Computed values

[r2SCAN+rVV10] glassy 87.6ZrO2-12.4La2O3 (mol%) (remark: a learned potential made the glass): c_v (harmonic, 500 K) = 0.493 J/g·K, c_v (harmonic, 600 K) = 0.508 J/g·K
[r2SCAN+rVV10] amorphous Al70Si25Zr5 oxide (remark: a learned potential made the glass): c_v (harmonic, 100 K) = 0.228 J/g·K, c_v (harmonic, 150 K) = 0.388 J/g·K, c_v (harmonic, 200 K) = 0.528 J/g·K, c_v (harmonic, 250 K) = 0.644 J/g·K, c_v (harmonic, 300 K) = 0.737 J/g·K, c_v (harmonic, 400 K) = 0.869 J/g·K
[r2SCAN+rVV10] glassy 72.2TiO2-11.1Bi2O3-16.7PbO (mol%) (remark: a learned potential made the glass): c_v (harmonic, 100 K) = 0.176 J/g·K, c_v (harmonic, 150 K) = 0.257 J/g·K, c_v (harmonic, 200 K) = 0.319 J/g·K, c_v (harmonic, 250 K) = 0.365 J/g·K, c_v (harmonic, 300 K) = 0.399 J/g·K, c_v (harmonic, 400 K) = 0.442 J/g·K
[r2SCAN+rVV10] glassy As33Se67 (remark: a learned potential made the glass): c_v (harmonic, 100 K) = 0.227 J/g·K, c_v (harmonic, 150 K) = 0.268 J/g·K, c_v (harmonic, 200 K) = 0.289 J/g·K, c_v (harmonic, 250 K) = 0.299 J/g·K, c_v (harmonic, 300 K) = 0.306 J/g·K, c_v (harmonic, 400 K) = 0.312 J/g·K
[r2SCAN+rVV10] glassy Ge48Sb14Te38 (remark: a learned potential made the glass): c_v (harmonic, 500 K) = 0.245 J/g·K, c_v (harmonic, 600 K) = 0.246 J/g·K
[r²SCAN] melt-quenched amorphous Ti32Zr26W24B18 (remark: a learned potential made the glass): c_v (harmonic, 100 K) = 0.159 J/g·K, c_v (harmonic, 150 K) = 0.205 J/g·K, c_v (harmonic, 200 K) = 0.232 J/g·K, c_v (harmonic, 250 K) = 0.249 J/g·K, c_v (harmonic, 300 K) = 0.260 J/g·K, c_v (harmonic, 400 K) = 0.273 J/g·K
[r2SCAN+rVV10] amorphous Ge28Ga19Se53 (remark: a learned potential made the glass): c_v (harmonic, 500 K) = 0.325 J/g·K, c_v (harmonic, 600 K) = 0.326 J/g·K
[r2SCAN+rVV10] glassy H32N31B22Si15 (2.492 g/cm3) (remark: a learned potential made the glass): c_v (harmonic, 100 K) = 0.187 J/g·K, c_v (harmonic, 150 K) = 0.362 J/g·K, c_v (harmonic, 200 K) = 0.543 J/g·K, c_v (harmonic, 250 K) = 0.721 J/g·K, c_v (harmonic, 300 K) = 0.886 J/g·K, c_v (harmonic, 400 K) = 1.16 J/g·K
[r2SCAN+rVV10] glassy Sb34Ge31Te35 (remark: a learned potential made the glass): c_v (harmonic, 500 K) = 0.227 J/g·K, c_v (harmonic, 600 K) = 0.228 J/g·K
[r2SCAN+rVV10] glassy Si0.51Sr0.3Al0.19O1.187N0.278 (remark: a learned potential made the glass): c_v (harmonic, 100 K) = 0.236 J/g·K, c_v (harmonic, 150 K) = 0.351 J/g·K, c_v (harmonic, 200 K) = 0.446 J/g·K, c_v (harmonic, 250 K) = 0.524 J/g·K, c_v (harmonic, 300 K) = 0.587 J/g·K, c_v (harmonic, 400 K) = 0.679 J/g·K
[r2SCAN+rVV10] glassy Ge44As21Se35 (remark: a learned potential made the glass): c_v (harmonic, 100 K) = 0.223 J/g·K, c_v (harmonic, 150 K) = 0.271 J/g·K, c_v (harmonic, 200 K) = 0.294 J/g·K, c_v (harmonic, 250 K) = 0.306 J/g·K, c_v (harmonic, 300 K) = 0.313 J/g·K, c_v (harmonic, 400 K) = 0.321 J/g·K
[r2SCAN+rVV10] amorphous As44Sb17Si9Se30 (remark: a learned potential made the glass): c_v (harmonic, 500 K) = 0.305 J/g·K, c_v (harmonic, 600 K) = 0.307 J/g·K
[r2SCAN+rVV10] amorphous La59Hf29Al12 oxide (remark: a learned potential made the glass): c_v (harmonic, 500 K) = 0.369 J/g·K, c_v (harmonic, 600 K) = 0.379 J/g·K
[r2SCAN+rVV10] glassy 31.6In2O3-34.2ZnO-34.2ZrO2 (mol%) (remark: a learned potential made the glass): c_v (harmonic, 100 K) = 0.185 J/g·K, c_v (harmonic, 150 K) = 0.270 J/g·K, c_v (harmonic, 200 K) = 0.334 J/g·K, c_v (harmonic, 250 K) = 0.380 J/g·K, c_v (harmonic, 300 K) = 0.412 J/g·K, c_v (harmonic, 400 K) = 0.452 J/g·K
[r2SCAN+rVV10] amorphous In73Ga27 oxide (remark: a learned potential made the glass): c_v (harmonic, 500 K) = 0.446 J/g·K, c_v (harmonic, 600 K) = 0.459 J/g·K
[r²SCAN] melt-quenched amorphous Fe48Co22Si19B11 (remark: a learned potential made the glass): c_v (harmonic, 100 K) = 0.237 J/g·K, c_v (harmonic, 150 K) = 0.341 J/g·K, c_v (harmonic, 200 K) = 0.404 J/g·K, c_v (harmonic, 250 K) = 0.443 J/g·K, c_v (harmonic, 300 K) = 0.468 J/g·K, c_v (harmonic, 400 K) = 0.497 J/g·K
[r2SCAN+rVV10] glassy P13Sb8S79 (remark: a learned potential made the glass): c_v (harmonic, 500 K) = 0.602 J/g·K, c_v (harmonic, 600 K) = 0.612 J/g·K
[r2SCAN+rVV10] amorphous Hf54Al23Sr23 oxynitride with 50% N (remark: a learned potential made the glass): c_v (harmonic, 500 K) = 0.361 J/g·K, c_v (harmonic, 600 K) = 0.374 J/g·K
[r²SCAN] melt-quenched amorphous Fe75B18Co7 (remark: a learned potential made the glass): c_v (harmonic, 500 K) = 0.490 J/g·K, c_v (harmonic, 600 K) = 0.498 J/g·K
[r2SCAN+rVV10] amorphous Ta87Zr13 oxide (remark: a learned potential made the glass): c_v (harmonic, 500 K) = 0.362 J/g·K, c_v (harmonic, 600 K) = 0.375 J/g·K
[r2SCAN+rVV10] amorphous Y63Sc21Zr9Hf7 oxide (remark: a learned potential made the glass): c_v (harmonic, 500 K) = 0.527 J/g·K, c_v (harmonic, 600 K) = 0.541 J/g·K
[r2SCAN+rVV10] amorphous As24Sb7Se69 (remark: a learned potential made the glass): c_v (harmonic, 100 K) = 0.222 J/g·K, c_v (harmonic, 150 K) = 0.261 J/g·K, c_v (harmonic, 200 K) = 0.279 J/g·K, c_v (harmonic, 250 K) = 0.289 J/g·K, c_v (harmonic, 300 K) = 0.294 J/g·K, c_v (harmonic, 400 K) = 0.300 J/g·K
[r2SCAN+rVV10] glassy 30.1In2O3-52.9SnO2-16.9Ga2O3 (mol%) (remark: a learned potential made the glass): c_v (harmonic, 500 K) = 0.452 J/g·K, c_v (harmonic, 600 K) = 0.467 J/g·K
[r2SCAN+rVV10] glassy 54.6Al2O3-31.9HfO2-13.4La2O3 (mol%) (remark: a learned potential made the glass): c_v (harmonic, 100 K) = 0.165 J/g·K, c_v (harmonic, 150 K) = 0.261 J/g·K, c_v (harmonic, 200 K) = 0.342 J/g·K, c_v (harmonic, 250 K) = 0.406 J/g·K, c_v (harmonic, 300 K) = 0.455 J/g·K, c_v (harmonic, 400 K) = 0.521 J/g·K
[r2SCAN+rVV10] amorphous In46Al35Sn11Zn8 oxide (remark: a learned potential made the glass): c_v (harmonic, 500 K) = 0.528 J/g·K, c_v (harmonic, 600 K) = 0.547 J/g·K
[r²SCAN] melt-quenched amorphous Fe50Co40B10 (remark: a learned potential made the glass; some cells are partly ordered): c_v (harmonic, 100 K) = 0.235 J/g·K, c_v (harmonic, 150 K) = 0.325 J/g·K, c_v (harmonic, 200 K) = 0.375 J/g·K, c_v (harmonic, 250 K) = 0.405 J/g·K, c_v (harmonic, 300 K) = 0.423 J/g·K, c_v (harmonic, 400 K) = 0.444 J/g·K
[r2SCAN+rVV10] glassy 78ZrO2-22Y2O3 (mol%) (remark: a learned potential made the glass): c_v (harmonic, 100 K) = 0.180 J/g·K, c_v (harmonic, 150 K) = 0.283 J/g·K, c_v (harmonic, 200 K) = 0.361 J/g·K, c_v (harmonic, 250 K) = 0.416 J/g·K, c_v (harmonic, 300 K) = 0.456 J/g·K, c_v (harmonic, 400 K) = 0.505 J/g·K
[r2SCAN+rVV10] glassy Si0.75Al0.25O0.805N0.714 (remark: a learned potential made the glass): c_v (harmonic, 500 K) = 0.972 J/g·K, c_v (harmonic, 600 K) = 1.04 J/g·K
[r2SCAN+rVV10] glassy Sb33Ge27Te40 (remark: a learned potential made the glass): c_v (harmonic, 100 K) = 0.179 J/g·K, c_v (harmonic, 150 K) = 0.201 J/g·K, c_v (harmonic, 200 K) = 0.211 J/g·K, c_v (harmonic, 250 K) = 0.216 J/g·K, c_v (harmonic, 300 K) = 0.218 J/g·K, c_v (harmonic, 400 K) = 0.221 J/g·K
[r2SCAN+rVV10] glassy 83SiO2-17BaO (mol%) (remark: a learned potential made the glass): c_v (harmonic, 100 K) = 0.237 J/g·K, c_v (harmonic, 150 K) = 0.348 J/g·K, c_v (harmonic, 200 K) = 0.440 J/g·K, c_v (harmonic, 250 K) = 0.516 J/g·K, c_v (harmonic, 300 K) = 0.580 J/g·K, c_v (harmonic, 400 K) = 0.677 J/g·K
[r2SCAN+rVV10] glassy 18.3Ta2O5-36.7TiO2-20.1SiO2-24.9TeO2 (mol%) (remark: a learned potential made the glass): c_v (harmonic, 100 K) = 0.171 J/g·K, c_v (harmonic, 150 K) = 0.255 J/g·K, c_v (harmonic, 200 K) = 0.322 J/g·K, c_v (harmonic, 250 K) = 0.373 J/g·K, c_v (harmonic, 300 K) = 0.412 J/g·K, c_v (harmonic, 400 K) = 0.465 J/g·K
[r2SCAN+rVV10] glassy 65HfO2-35ZrO2 (mol%) (remark: a learned potential made the glass): c_v (harmonic, 100 K) = 0.130 J/g·K, c_v (harmonic, 150 K) = 0.196 J/g·K, c_v (harmonic, 200 K) = 0.248 J/g·K, c_v (harmonic, 250 K) = 0.287 J/g·K, c_v (harmonic, 300 K) = 0.315 J/g·K, c_v (harmonic, 400 K) = 0.351 J/g·K